r2SCAN meta-GGA gives Y2IrAu3Al4 in P-4m2 an elastic stiffness C11 of 163 GPa, an elastic stiffness C12 of 72.3 GPa, an elastic stiffness C13 of 107 GPa, an elastic stiffness C33 of 175 GPa, an elastic stiffness C44 of 55.3 GPa and an elastic stiffness C66 of 25.6 GPa.

r2SCAN meta-GGA predicts that Ca<sub>3</sub>Cu<sub>2</sub>O<sub>5</sub> in Immm, no. 71 has an elastic stiffness C44 of 123 GPa, an elastic stiffness C55 of 43.3 GPa and an elastic stiffness C66 of 41.6 GPa.

r2SCAN+rVV10 predicts that Ta<sub>2</sub>PtS<sub>6</sub> in C2/m, no. 12 has an elastic stiffness C44 of 25.5 GPa, an elastic stiffness C55 of 19.5 GPa, an elastic stiffness C66 of 11.6 GPa, an elastic stiffness C15 of 5.4 GPa, an elastic stiffness C25 of 3.1 GPa and an elastic stiffness C35 of 21.6 GPa.

r2SCAN meta-GGA gives potassium tellurite (K<sub>2</sub>TeO<sub>3</sub>) in P-3, no. 147 an elastic stiffness C15 of -2.0 GPa.

r2SCAN+rVV10 gives La6GeP2Te3 in C2/m an elastic stiffness C44 of 66.4 GPa, an elastic stiffness C55 of 31.8 GPa, an elastic stiffness C66 of 26.1 GPa, an elastic stiffness C15 of 19.1 GPa, an elastic stiffness C25 of -10.9 GPa and an elastic stiffness C35 of -8.7 GPa.

r2SCAN+U gives Ca2CrZrO6 in P21/c an elastic stiffness C44 of 103 GPa, an elastic stiffness C55 of 89.6 GPa, an elastic stiffness C66 of 108 GPa, an elastic stiffness C15 of 4.4 GPa, an elastic stiffness C25 of 6.1 GPa and an elastic stiffness C35 of -6.8 GPa.

r2SCAN meta-GGA predicts that ScFe<sub>2</sub>Si<sub>2</sub> in I4/mmm, no. 139 has an elastic stiffness C11 of 170 GPa, an elastic stiffness C12 of 128 GPa, an elastic stiffness C13 of 85.8 GPa, an elastic stiffness C33 of 271 GPa, an elastic stiffness C44 of 78.2 GPa and an elastic stiffness C66 of 104 GPa.

r2SCAN meta-GGA gives WAl<sub>12</sub> in Im-3, no. 204 an elastic stiffness C11 of 183 GPa, an elastic stiffness C12 of 53.5 GPa and an elastic stiffness C44 of 63.6 GPa.

r2SCAN+rVV10 predicts that C<sub>8</sub>H<sub>14</sub>N<sub>4</sub>O<sub>4</sub>S<sub>2</sub>Zn in C2/c, no. 15 has an elastic stiffness C46 of 9.5 GPa.

r2SCAN+U gives Sr3Ga8Ti3O20 in P-1 an elastic stiffness C11 of 170 GPa, an elastic stiffness C12 of 71.0 GPa, an elastic stiffness C13 of 69.9 GPa, an elastic stiffness C22 of 142 GPa, an elastic stiffness C23 of 78.2 GPa and an elastic stiffness C33 of 160 GPa.

r2SCAN+rVV10 gives Ba2SeS in R-3m an elastic stiffness C11 of 74.8 GPa, an elastic stiffness C12 of 23.7 GPa, an elastic stiffness C13 of 32.0 GPa, an elastic stiffness C33 of 66.4 GPa, an elastic stiffness C44 of 34.1 GPa and an elastic stiffness C14 of 11.8 GPa.

r2SCAN+U predicts that Fe<sub>2</sub>OF<sub>2</sub> in C2/c, no. 15 has an elastic stiffness C44 of 33.8 GPa, an elastic stiffness C55 of 22.3 GPa, an elastic stiffness C66 of 26.1 GPa, an elastic stiffness C15 of 4.1 GPa, an elastic stiffness C25 of 18.9 GPa and an elastic stiffness C35 of 13.0 GPa.